Computed values

theta-Al2O3 (C2/m, no. 12), defect pair of an Al-site vacancy and a Hf substitutional on Al (VAl–HfAl), charge 0, spin 1, on the Al site with 4 O at a mean 1.77 Å and the Al site with 4 O at a mean 1.77 Å, about Cs symmetry, nucleus: O with 3 Al at 1.77 to 1.89 Å, 2.49 Å from the atom with the most spin, mean of 2 alike / DD-PBE0 on HSE06 geometries (remark: the ground state is unsure) / isotropic ¹⁷O hyperfine coupling a: -12.9 MHz / axial ¹⁷O hyperfine coupling b (A∥ = a + 2b): -7.29 MHz / quadrupole coupling eQVzz/h of ¹⁷O: 2.23 MHz / net spin on the atom (in its Voronoi cell): 0.079 electrons
ferroelectric orthorhombic HfO2, defect pair of an O-site vacancy and a Si substitutional on Hf (VO–SiHf), charge -3, spin 1/2, on the O site with 3 Hf at a mean 2.10 Å, about C1 symmetry, nucleus: O with 1 Si at 1.79 Å and 2 Hf at 2.08 to 2.11 Å, 1.79 Å from the atom with the most spin / PBEsol on HSE06 geometries (remark: the electron may be partly the host's own) / isotropic ¹⁷O hyperfine coupling a: -22.8 MHz / axial ¹⁷O hyperfine coupling b (A∥ = a + 2b): -3.21 MHz / quadrupole coupling eQVzz/h of ¹⁷O: -3.00 MHz / net spin on the atom (in its Voronoi cell): 0.025 electrons